First-principles data

| crystal | space group | method | K$_{0}$ [GPa] |
|---|---|---|---|
| tetragonal LLTO (LiLaTi$_{2}$O$_{6}$) | - | GGA-PBE | 179 |
| ZrPdS4 | P2/m | vdW-DF-C09 | 49 |
| Be1 K1 Sb1 | P6$_{3}$/mmc, #194 | GGA-PBEsol | 33 |
| As1 Ga1 In1 Sb1 | P3m1, #156 | MACE-MPA-0 (machine-learned potential) | 48 |
| HfW5N6 | C2/m | PET-OMat-S (machine-learned potential) | 247 |
| Cu1 Ni1 Ru2 | Pmmm, #47 | PET-OMat-S (machine-learned potential) | 226 |
| Al4 S1 Se2 Te1 | R3m, #160 | LDA | 33 |
| K2 O6 Sb1 Ta1 | Fm$\bar{3}$m, #225 | MACE-MPA-0 (machine-learned potential) | 151 |
| In6PAs5 | P3m1 | PET-OMAD-S (machine-learned potential) | 55 |
| Bi1 Se1 | P6$_{3}$/mmc, #194 | LDA | 64 |
| ordered Sn$_{0.25}$Si$_{0.75}$ | P$\bar{4}$m2, #115 | GFN1-xTB (tight binding) | 80 |
| NbFeSb half-Heusler | - | WC | 182 |